DFT results

compound, symmetry, functional, volume [Å^3/atom]
Sr3SnSe2S2, P4mm, r2SCAN+rVV10, 28.4
CdIn₂P₄Sn, I4̄, r2SCAN+rVV10, 25.3
Ca₂Ge₄Mg₃Pb₂S₁₆Tl₂, I4̄2d, HSE06 hybrid DFT, 24.1
GaHfIr₂, Fm3̄m, DFT (PBEsol), 15.5